an O vacancy with added H and F near the interface of amorphous SiO2 on amorphous InGaZnO4, 5.6 Å into the amorphous SiO2 from interface 1; hybrid DFT (HSE06) (remark: one site in one model; not checked against measurements); energy of the passivating reaction with atom exchange against H2 and F2 molecules (negative when exothermic), Fermi level mid-gap in amorphous InGaZnO4 -4.88 eV; passivation reaction energy (negative if exothermic) from HF (Fermi level at mid-gap of amorphous InGaZnO4) -1.98 eV